N vacancy with added O near the interface of Si3N4 on the polar faces of GaN, Si3N4/GaN interface #2 (N-polar, (000-1)), 1.4 Å on the amorphous Si3N4 side / HSE06 (remark: one site in one model) / total spin magnetization in charge state +1: 0.00 Bohr magnetons / O–Si bond length, the shortest bond of the O atom, in charge state +1: 1.616 Å / IAO charge of the O atom, charge state +1: -0.88 e
S on Si's site near the interface of pseudomorphic Si0.75Ge0.25 on Si(001), 2.1 Å from interface 1 into the Si, bonded to 4 Si atoms / HSE06 (remark: one site in one model) / total spin magnetization in charge state +1: 1 Bohr magnetons / S–Si bond length, the shortest bond of the S atom, in charge state +1: 2.317 Å / IAO charge of the S atom, charge state +1: -0.15 e / peak single-atom spin from Hirshfeld population analysis, on Si, in the +1 charge state: 0.39 Bohr magnetons
near-interfacial O_i defect in an a-Al2O3/a-In3GaZn2O8 stack, depth 1.4 Å in a-Al2O3 from interface 2, q = +2: 1 Al and 2 O neighbours, q = -2: 3 Al and 1 In neighbours / HSE06 (remark: one site in one model) / total spin magnetization in charge state -2: 0.00 Bohr magnetons / O–Al bond length, the shortest bond of the O atom, in charge state -2: 1.992 Å / IAO charge of the O atom, charge state -2: -0.84 e
near-interfacial V_O defect containing 2 added H atoms, a-ZrO2 on a-Al2O3, 0.1 Å from interface 1 on the amorphous Al2O3 side / HSE06 (remark: one site in one model) / total spin magnetization in charge state +1: 1 Bohr magnetons / peak single-atom spin from Hirshfeld population analysis, on Zr, in the +1 charge state: 0.41 Bohr magnetons
O vacancy with added F near the amorphous La2O3/amorphous SiO2 interface, 6.1 Å from interface 1 on the amorphous La2O3 side / HSE06 (remark: one site in one model) / total spin magnetization in charge state +1: 0.00 Bohr magnetons / F–La bond length, the shortest bond of the F atom, in charge state +1: 2.488 Å / IAO charge of the F atom, charge state +1: -0.54 e
near-interfacial H_i defect in an a-La2O3/a-HfO2 stack, 5.2 Å deep in the amorphous HfO2 measured from interface #1, number of bonds: 1 to O for charge +1 e, 3 to Hf for charge -1 e / HSE06 (remark: one site in one model) / total spin magnetization in charge state -1: 0.00 Bohr magnetons / H–Hf bond length, the shortest bond of the H atom, in charge state -1: 1.954 Å / IAO charge of the H atom, charge state -1: -0.25 e
one O2 molecule on free-standing monolayer h-BN with a triangular 16-atom hole (ten B and six N) whose 12 rim atoms are replaced by O, the relaxed defect's two sides differ, and one is called the upper, in its physisorption well on the upper side / RPBE-D3(0) on r2SCAN+rVV10 geometries / M_tot (spin): 2 Bohr magnetons
adsorbed aluminum atom on a freestanding β-Sb monolayer / HSE06 (remark: such sites, shapes and spins missed their lab check) / M_tot (spin only, q = +1): 0.0 Bohr magnetons / dNN(Al–Sb), q = +1: 2.65 Å / q_Bader(Al), charge state +1: 1.62 e / M_tot (spin only, q = 0): 1 Bohr magnetons / dNN(Al–Sb), q = 0: 2.61 Å / q_Bader(Al), charge state 0: 1.64 e
Si replacing Al near the interface of an amorphous Al2O3 layer on amorphous InGa3Zn2O8, 5-coordinated site (all O) in amorphous InGa3Zn2O8, 0.3 Å away from interface 1 / HSE06 (remark: one site in one model) / total spin magnetization in charge state +1: 0.00 Bohr magnetons / Si–O bond length, the shortest bond of the Si atom, in charge state +1: 1.628 Å / IAO charge of the Si atom, charge state +1: 1.75 e
a Ga vacancy near the interface of SiO2 on GaN(1-100), 4.3 Å into the GaN from interface 2, at a site bonded to 4 N / HSE06 (remark: one site in one model) / total spin magnetization in charge state -1: 2 Bohr magnetons / shortest N-N distance across the vacancy in charge state -1: 3.46 Å / peak single-atom spin from Hirshfeld population analysis, on N, in the -1 charge state: 0.76 Bohr magnetons
one N atom on an unsupported monolayer of h-BN perforated by a six-atom, one-ring pore with 6 singly H-capped rim atoms, in its deepest potential well / rev-vdW-DF2 on r2SCAN+rVV10 geometries (remark: a lower state that displaces an atom of the sheet isn't counted) / M_tot (spin): 1 Bohr magnetons
interstitial oxygen near the interfaces of a HfO2/SiO2 bilayer dielectric on Si(110), 7.1 Å into the Si from interface 1, the upper (110) face of Si against SiO2, bonded to 2 Si at charge 0 / HSE06 (remark: one site in one model) / total spin magnetization in charge state 0: 0.00 Bohr magnetons / O–Si bond length, the shortest bond of the O atom, in charge state 0: 1.622 Å / IAO charge of the O atom, charge state 0: -0.92 e